First-principles data

1. (0 1 0) Zr2Hf surface (space group No. 63): DFT (r2SCAN) work function Φ 3.8 eV
2. B2 YAu (space group Pm-3m), (100) surface: DFT (PBE) work function Φ 4.1 eV